DFT results

With GGA-PBEsol, we obtain for NbSi₄C₃Ge₂ (P3m1) (at a pressure of 9 GPa) a volume change of -5.758 %.
Calculations on CrPCl (P-6m2) (at a pressure of 4 GPa) with rev-vdW-DF2 yield a volume change of -9.826 %.